Computed values

r2SCAN+rVV10 gives CF2 on mono-H-terminated Si(100)-(2×1), both dimer atoms carrying one H each (associative (non-dissociative) adsorption at 0.85 nm⁻²) (remark: at best metastable, as a reacted form is lower in r2SCAN+rVV10) a distortion energy of the surface on adsorption of 0.01 eV, an E_def(adsorbate) of 0.00 eV, an interaction energy between the distorted adsorbate and distorted surface of -0.21 eV, a nonlocal correlation contribution to the adsorption energy (dispersion) of -0.13 eV, a change in zero-point energy upon adsorption of 0.02 eV and an ω_max of the adsorbate (harmonic) of 1203 cm-1.
r2SCAN+rVV10 gives tetragonal (P42/nmc) Hf0.5Zr0.5O2 with La on 12.5% of the cation sites and compensating vacancies on 3.12% of the O sites (clamped to the polar phase's (001) plane at -2% biaxial strain, in its own lowest orientation, one quasi-random Hf14Zr14La4O62 cell) (remark: not checked against measurements; the tetragonal cell is distorted, and is tetragonal only on average) a mean high-frequency relative permittivity of 4.85.
CCSD(T)//ωB97X-D3(BJ) gives the gas-phase dissociative electron attachment e⁻ + SiH(vinyl) → Si(vinyl)⁻ + H (remark: not checked against measurements) a reaction threshold energy from thermochemistry at 0 K of 2.13 eV.
optB88-vdW//rev-vdW-DF2 gives the reaction Ni(iPr-dad)2(g) + 2 SiH3N(CH3)2(g) → NiSi2(s) + iPr-dad(g) + CH3CHCH2(g) + 5/3 CH2CCH2(g) + 4 HCN(g) + 26/3 H2(g) (iPr-dad: 1,4-diisopropyl-1,4-diazabutadiene) (remark: this method missed its lab check, putting depositions too far uphill) a ZPE-uncorrected reaction energy (electronic energies only) of 11.44 eV, a ΔrG at 200 °C, pi = 1 bar for every gas of 0.41 eV, a ΔrG at 300 °C, pi = 1 bar for every gas of -1.49 eV and a ΔrG at 400 °C, pi = 1 bar for every gas of -3.40 eV.
ωB97M-V/SMD//B3LYP-D4 gives the first intermediate in the aqueous cleavage of the Si-N bond of Si(NH2)3-NHCH3 (a cluster model of SiCN) by acid hydrolysis with H3O⁺ (3 further explicit waters, etchant at 1 mol/L, associative path; at this point: adduct) a Wiberg bond index (WBI) for the Si-N bond to the departing group of 0.45, an intrinsic atomic orbital partial charge on the central silicon atom of 1.71 e, a leaving-nitrogen IAO charge of -0.62 e and a Wiberg bond index (WBI) for the new Si-O bond of 0.38.
harmonic transition-state theory on RPBE//rev-vdW-DF2 gives dissociation of adsorbed Co(CH2CHCH2) into Co* and CH2CHCH2* on Co/Si-terminated CoSi(100) (remark: DFT didn't follow the whole path) a lg(k_fwd/s⁻¹) at 200 °C of 1.1, a lg(k_fwd/s⁻¹) at 300 °C of 3.1, a lg(k_fwd/s⁻¹) at 400 °C of 4.5 and a common logarithm of the rate constant of the back reaction in s⁻¹ per site, at 300 °C and unit coverages of 8.0.
r2SCAN+rVV10 predicts that wurtzite GaN co-doped with Zn (8.33% of cation sites) and Si (8.33% of cation sites) ((0001) film, -2% biaxial strain, one Ga40Zn4Si4N48 SQS) (remark: this method missed its lab check) has an in-plane optical dielectric constant (perpendicular to c) of 5.22 and an electronic dielectric constant along [0001] of 5.57.
DFT-r2SCAN gives bismuth-doped ZrO2 in the polar Pca2_1 phase, Bi on 12.5% of cation sites with compensating V_O on 3.12% of O sites (fully relaxed, one Zr28Bi4O62 SQS, uniform shift-across (SA) switching path through Pbcm, O passing through the cation planes) (remark: not checked against measurements) a ferroelectric switching barrier of 160.9 meV per formula unit, an end-point energy difference of the switching path (final minus initial) at fixed dopant arrangement of 31.6 meV per formula unit and a spontaneous polarisation along c, taken as half the switched charge of 72.0 μC/cm².
rev-vdW-DF2 gives Mo(110) with adsorbed MoOCl4 (remark: some starts fell apart, so it may be short-lived) a minimum Mo-Mo bond length between adsorbate and surface of 2.53 Å, a shortest adsorbate-to-substrate Cl–Mo bond distance of 2.54 Å, a shortest adsorbate-to-substrate O–Mo bond distance of 2.11 Å, a length of the longest Mo-Cl bond within the adsorbed species of 2.56 Å and a Mo–O bond length in the adsorbate of 2.15 Å.
DD-RSH-CAM gives a Li atom occupying a W lattice site (LiW) in 2H-tungsten disulfide a dNN(Li–S) at q = 0 of 2.45 Å, a Li dopant offset from the lattice site at q = 0 of 0.01 Å, a dNN(Li–S) at q = -1 of 2.44 Å, a Li dopant offset from the lattice site at q = -1 of 0.02 Å, a dNN(Li–S) at q = -2 of 2.44 Å and a Li dopant offset from the lattice site at q = -2 of 0.05 Å.
LAK on r2SCAN geometries gives an O atom (bonded to 1 In, 1 Ga and 1 Zn at 1.84 to 2.13 Å) in amorphous InGaZnO4 (a-InGaZnO4) (no defects, quench #8) (remark: such values missed their lab check; a learned potential made the glass; the sign means little, as η is near 1) a C_Q (e²qQ/h) of ¹⁷O of 3.31 MHz.
harmonic transition-state theory on optB88-vdW//rev-vdW-DF2 predicts that the reaction WH2(cyclo[CCHCHCHCH])(Cp)* → WH2(Cp)* + cyclo[CCHCHCHCH]* on W(110) (remark: the same calculation in rev-vdW-DF2 missed its lab check on barriers) has a lg(k_fwd/s⁻¹) at 200 °C of 1.9, a lg(k_fwd/s⁻¹) at 300 °C of 4.0, a lg(k_fwd/s⁻¹) at 400 °C of 5.4 and a common logarithm of the rate constant of the back reaction in s⁻¹ per site, at 300 °C and unit coverages of 5.6.
rev-vdW-DF2//r2SCAN+rVV10 gives the reaction 1/2 Br2(g) → Br(surface) on initially bare Si0.5Ge0.5(100), with buckled dimers (p(2×2)), after adsorbing 1.6 Br per nm² (cell area 1.23 nm²) (remark: r2SCAN+rVV10 missed its lab check on metals; one random arrangement of the alloy) an integral reaction energy at this coverage, averaged from zero coverage of -1.99 eV.
PBEsol on rescaled r2SCAN geometries predicts that a free-standing 0.57 nm diameter [110] nanowire of TiN (Fm-3m) (8 atoms per repeat, as Ti4N4, 300 K, current along the wire) (remark: not checked against measurements; gapped, so only thermal carriers conduct and the value is very unsure) has a G_ball of 0.362 G₀, a ballistic conductance normalised to cross-sectional area of 0.112 ×10¹⁵ S/m², a ballistic G/A as a fraction of the bulk value of 0.0885 and a conductivity ratio σ/σ_bulk assuming equal, constant relaxation times of 0.0228.
PBEsol on r2SCAN geometries predicts that an added In atom in organosilicate glass (SiCOH), methyl-to-silicon ratio 2:3 (charge state 0, averaged over the lowest-energy site in each cell) (remark: not checked against measurements; the glass is a bond-switching model) has a solution energy with bulk indium as the reference state of 2.45 eV and a solution energy relative to a free In atom of -0.27 eV.
DFT-r2SCAN gives a Zn atom (bonded to 5 O; to 4 O without the defect; 4.00 Å from the defect) at an O vacancy holding one H (charge -1; as H on metal; the missing O was bonded to 2 In and 2 Ga; nearest metals In at 2.0 Å, In at 2.3 Å, Ga at 2.3 Å, Ga at 2.3 Å and In at 2.9 Å) in amorphous InGaZnO_x (In/Ga/Zn molar ratio 3/2/1) (remark: such values missed their lab check; a learned potential made the glass; it may ionize in a larger cell; metals trap two of the electrons, and in HSE06 such forms are almost never as stable as charge +1) a C_Q (e²qQ/h) of ⁶⁷Zn of 21.0 MHz and a η (EFG) of 0.84.